Simulation summary

Calculations on Si dangling bond (Ge, O, Si back bonds) near the interface in HfO2/SiO2/Si0.5Ge0.5(001) strained to match Si (0.7 Å into the Si0.5Ge0.5 from interface 1, the upper (001) face of Si0.5Ge0.5 against SiO2, total charge +1, reaction: Si-H + H on an anion → bare Si + H2) with r2SCAN + transition-state theory with a kT/h prefactor (remark: one path at one site in one model; the same calculation in HSE06 missed its lab check) yield a log10 of the ZPE-corrected reverse rate constant in s⁻¹ at 125 °C of 8.6 and a log10 of the ZPE-corrected reverse rate constant in s⁻¹ at 400 °C of 10.6. Calculations on a Si dangling bond bonded to two O atoms and one Si atom near the interface between SiO2 and Si(111) (1.4 Å into the amorphous SiO2 from interface 1, total charge 0, reaction: Si• + H2O → Si-OH + H) with HISS + transition-state theory with a kT/h prefactor (remark: one path at one site in one model; the bonds that change differ from those named; the released atom ends up bonded, not free; an end point may not be fully relaxed; the path dips below its end; only one step of a longer route, starting from an intermediate; not checked against measurements) yield a log10 of the ZPE-corrected reverse rate constant in s⁻¹ at 125 °C of 4.6 and a log10 of the ZPE-corrected reverse rate constant in s⁻¹ at 400 °C of 8.2. Calculations on an O vacancy near the interface of amorphous Al2O3 on amorphous SiO2 (2.1 Å into the amorphous Al2O3 from interface 1, total charge +2, reaction: H in the O vacancy + H on a nearby anion → the vacancy + H2) with HSE06 + transition-state theory with a kT/h prefactor (remark: one path at one site in one model; an end point may not be fully relaxed; may include a change elsewhere in the stack; not checked against measurements) yield a log10 of the ZPE-corrected reverse rate constant in s⁻¹ at 125 °C of 0.1 and a log10 of the ZPE-corrected reverse rate constant in s⁻¹ at 400 °C of 5.6. Calculations on a Si dangling bond (backed by three O) near the interface of nitrided SiO2 on Si0.75Ge0.25(110) strained to Si (6.1 Å into the amorphous SiO2 from interface 1, total charge 0, reaction: Si• + HF → Si-F + H) with r2SCAN + transition-state theory with a kT/h prefactor (remark: one path at one site in one model; the released atom ends up bonded, not free; not checked against measurements) yield a log10 of the ZPE-corrected reverse rate constant in s⁻¹ at 125 °C of -18.9 and a log10 of the ZPE-corrected reverse rate constant in s⁻¹ at 400 °C of -5.7. Calculations on an O vacancy near the interface of SiO2 on Si0.5Ge0.5(001) strained to Si (5.7 Å into the amorphous SiO2 from interface 1, total charge +1, reaction: Si-H-Si → Si-Si + H on a nearby anion) with HISS + transition-state theory with a kT/h prefactor (remark: one path at one site in one model; the products have a lower arrangement; not checked against measurements) yield a log10 of the ZPE-corrected reverse rate constant in s⁻¹ at 125 °C of -5.3 and a log10 of the ZPE-corrected reverse rate constant in s⁻¹ at 400 °C of 2.4. Calculations on an In dangling-bond defect (two In–P back bonds, one In–O) in the interfacial region of HfO2 on In-terminated InP(001) (0.9 Å into the InP from interface 2, the lower cation-terminated (001) face of InP against HfO2, total charge 0, reaction: In-H → bare In + H in a nearby bond) with r2SCAN + transition-state theory with a kT/h prefactor (remark: one path at one site in one model; the bonds that change differ from those named; the products have a lower arrangement; not checked against measurements) yield a log10 of the ZPE-corrected reverse rate constant in s⁻¹ at 125 °C of 4.0 and a log10 of the ZPE-corrected reverse rate constant in s⁻¹ at 400 °C of 7.9. With HSE06 + transition-state theory with a kT/h prefactor, we obtain for a regular Si-O bond near the interface of HfO2/nitrided SiO2 on Si(001) (1.4 Å into the amorphous SiO2 from interface 2, the first interface of SiO2 with HfO2, total charge 0, reaction: Si-O + H2 → Si-H + H-O) (remark: one path at one site in one model; an end point may not be fully relaxed; not checked against measurements) a log10 of the ZPE-corrected reverse rate constant in s⁻¹ at 125 °C of 6.8 and a log10 of the ZPE-corrected reverse rate constant in s⁻¹ at 400 °C of 9.5. Calculations on the oxygen vacancy near the interface of a HfO2/SiO2 bilayer on (001)-oriented Si0.75Ge0.25 strained to the lattice parameter of Si (2.6 Å into the amorphous SiO2 from interface 1, the upper (001) face of Si0.75Ge0.25 against SiO2, total charge 0, reaction: among the atoms of Si-Si + HF, a step that breaks F-H and forms Hf-O, O-Hf, Si-H and Si-F) with r2SCAN + transition-state theory with a kT/h prefactor (remark: one path at one site in one model; a more direct path may be much lower; not checked against measurements) yield a log10 of the ZPE-corrected reverse rate constant in s⁻¹ at 125 °C of -42.0 and a log10 of the ZPE-corrected reverse rate constant in s⁻¹ at 400 °C of -19.3. With HSE06 + transition-state theory with a kT/h prefactor, we obtain for an O vacancy near the interface of GeO2 on Ge(001) (1.9 Å into the amorphous GeO2 from interface 1, total charge +1, reaction: Ge-H-Ge → Ge-Ge + H on a nearby anion) (remark: one path at one site in one model; the products have a lower arrangement; not checked against measurements) a log10 of the ZPE-corrected reverse rate constant in s⁻¹ at 125 °C of -15.6 and a log10 of the ZPE-corrected reverse rate constant in s⁻¹ at 400 °C of -3.7. Calculations on a normal Si-O bond in the near-interface region of the SiO2/4H-SiC(11-20) stack (0.2 Å into the 4H-SiC from interface 1, total charge 0, reaction: Si-O + H2O → Si-OH + H-O) with RPBE + transition-state theory with a kT/h prefactor (remark: one path at one site in one model; may include a change elsewhere in the stack; the products have a lower arrangement; not checked against measurements) yield a log10 of the ZPE-corrected reverse rate constant in s⁻¹ at 125 °C of -5.6 and a log10 of the ZPE-corrected reverse rate constant in s⁻¹ at 400 °C of 2.2. With RPBE + transition-state theory with a kT/h prefactor, we obtain for a regular Al-O bond in the near-interface region of Al2O3 on the As-terminated (001) surface of In0.5Ga0.5As (1.0 Å into the amorphous Al2O3 from interface 1, the upper As-terminated (001) face of In0.5Ga0.5As against Al2O3, total charge 0, reaction: Al-O + NH3 → Al-NH2 + H-O) (remark: one path at one site in one model; the bonds that change differ from those named; an end point may not be fully relaxed; the products have a lower arrangement; not checked against measurements) a log10 of the ZPE-corrected reverse rate constant in s⁻¹ at 125 °C of 8.2 and a log10 of the ZPE-corrected reverse rate constant in s⁻¹ at 400 °C of 10.3. With r2SCAN+rVV10 + transition-state theory with a kT/h prefactor, we obtain for an In dangling bond (backed by two P and one O) near the interface of Al2O3 on In-terminated InP(001) (0.4 Å into the InP from interface 2, the lower cation-terminated (001) face of InP against Al2O3, total charge 0, reaction: In• + NH3 → In-NH2 + H) (remark: one path at one site in one model; the released atom ends up bonded, not free; not checked against measurements) a log10 of the ZPE-corrected reverse rate constant in s⁻¹ at 125 °C of 4.3 and a log10 of the ZPE-corrected reverse rate constant in s⁻¹ at 400 °C of 8.1.